transition-state theory with Eckart tunneling on ωB97M-V//ωB97X-D3(BJ) gives the gas-phase protolytic release of EtCpH from (EtCp)Rh(CO)2 by CH3CH2OH, leaving Rh(CH3CH2O)(CO)2 (EtCpH: 1-ethylcyclopentadiene) (remark: this method missed its lab check on rates) a log10 of the per-collision reaction probability at 100 °C in the high-pressure limit of -20.9, a log10 of the per-collision reaction probability at 200 °C in the high-pressure limit of -17.5, a log10 of the per-collision reaction probability at 300 °C in the high-pressure limit of -15.5 and a log10 of the per-collision reaction probability at 400 °C in the high-pressure limit of -14.1.